Simulation summary

## a-HfO2 with a surface OH coverage of 6.7 per nm², tricarbonyl(trimethylenemethane)ruthenium adsorbed on a full inhibitor layer of aniline (bound by aniline + OH* → C6H6N* + H2O; 4.2 per nm²), less one molecule per cell,, 1.19 nm² cell, gas at 10 Pa
transition-state theory on rev-vdW-DF2//r2SCAN+rVV10 results
remark: not checked against measurements; one patch of a glass that a learned potential made; with estimated vibrations
log10 θeq of the intact molecule at 250 °C, neglecting reactions: -11.5

## a-SiO2 with a surface OH coverage of 4.1 per nm², RuO4 adsorbed on a full inhibitor layer of butanoic acid (bound by nPrCOOH + OH* → C4H7O2* + H2O; 3.4 per nm²), 1.45 nm² cell, gas at 10 Pa
transition-state theory on r2SCAN+rVV10 results
remark: not checked against measurements; one patch of a glass that a learned potential made; the slab has a lower form; with estimated vibrations
log10 θeq of the intact molecule at 250 °C, neglecting reactions: -6.8

## TiN(100) (clean surface), bis(ethylcyclopentadienyl)ruthenium adsorbed on a full inhibitor layer of 1,3-dimethylimidazol-2-ylidene (bound by IMe → C5H7N2* + ½ H2; 3.4 per nm²), 1.78 nm² cell, gas at 10 Pa
transition-state theory on optB88-vdW//r2SCAN+rVV10 results
remark: not checked against measurements; its electronic state is in doubt; with estimated vibrations
log10 θeq of the intact molecule at 250 °C, neglecting reactions: -5.8

## β-Si3N4(0001) slab carrying 6.0 OH and 6.0 NH surface groups per nm², tricarbonyl(trimethylenemethane)ruthenium adsorbed on a full inhibitor layer of (dimethylamino)trimethylsilane (bound by SiMe3(NMe2) + H* → SiC3H9* + C2H7N; 2.0 per nm²), less one molecule per cell,, 1.50 nm² cell, gas at 10 Pa
transition-state theory on optB88-vdW//r2SCAN+rVV10 results
remark: not checked against measurements; the slab has a lower form; with estimated vibrations
log10 θeq of the intact molecule at 250 °C, neglecting reactions: -6.3

## bare Mo(110), Mo(CO)6 adsorbed on a full inhibitor layer of hexanethiol (bound by HexSH → C6H13* + S* + ½ H2; 2.6 per nm²), less one molecule per cell,, 1.54 nm² cell, gas at 10 Pa
transition-state theory on r2SCAN+rVV10 results
remark: not checked against measurements; the adsorbed molecule has taken so much charge that it has all but reacted; with estimated vibrations
log10 θeq of the intact molecule at 250 °C, neglecting reactions: 0.0

## a-Al2O3 with a surface OH coverage of 7.2 per nm², bis(dimethylamino)dimethylsilane adsorbed, 1.11 nm² cell, gas at 10 Pa
transition-state theory on optB88-vdW//r2SCAN+rVV10 results
remark: not checked against measurements; one patch of a glass that a learned potential made; the slab has a lower form
log10 θeq of the intact molecule at 250 °C, neglecting reactions: -3.1

## bare Cu(111) slab, Si2Cl6 adsorbed, 0.88 nm² cell, gas at 10 Pa
transition-state theory on rev-vdW-DF2//r2SCAN+rVV10 results
remark: this method missed its lab check on desorption; a lower, reacted state exists
log10 θeq of the intact molecule at 250 °C, neglecting reactions: -9.2

## bare W(110) slab, tetrakis(dimethylamido)molybdenum adsorbed on a full inhibitor layer of aniline (bound by aniline → C6H6N* + ½ H2; 2.0 per nm²), less one molecule per cell,, 1.48 nm² cell, gas at 10 Pa
transition-state theory on optB88-vdW//r2SCAN+rVV10 results
remark: not checked against measurements; with estimated vibrations
log10 θeq of the intact molecule at 250 °C, neglecting reactions: 0.0

## bare Ru(0001) slab, bis(acetylacetonato)dicarbonylruthenium adsorbed on a full inhibitor layer of (dimethylamino)trimethylsilane (bound by SiMe3(NMe2) → SiC5H14N* + ½ H2; 1.9 per nm²), 1.57 nm² cell, gas at 10 Pa
transition-state theory on rev-vdW-DF2//r2SCAN+rVV10 results
remark: not checked against measurements; the inhibitors move aside, over an unknown barrier; with estimated vibrations
log10 θeq of the intact molecule at 250 °C, neglecting reactions: -7.3

## AlN(0001) with a mixed 3:1 NH2:NH3 termination, one group on every top Al atom, dimethylbis(methylcyclopentadienyl)hafnium adsorbed, 1.00 nm² cell, gas at 10 Pa
transition-state theory on ωB97M-V//r2SCAN+rVV10 results
remark: not checked against measurements; the polar slab has an unscreened field
log10 θeq of the intact molecule at 250 °C, neglecting reactions: -6.4

## hydroxylated (-111) surface of monoclinic ZrO2, with 4.5 bridging OH groups per nm², MoO2Cl2 adsorbed, 1.33 nm² cell, gas at 10 Pa
transition-state theory on rev-vdW-DF2//r2SCAN+rVV10 results
remark: not checked against measurements; includes a rearrangement of the surface
log10 θeq of the intact molecule at 250 °C, neglecting reactions: 0.0

## Si(100)-(2×1), with one H on each dimer atom, methoxo(methyl)bis(methylcyclopentadienyl)hafnium adsorbed, 1.18 nm² cell, gas at 10 Pa
transition-state theory on optB88-vdW//r2SCAN+rVV10 results
remark: not checked against measurements
log10 θeq of the intact molecule at 250 °C, neglecting reactions: -6.8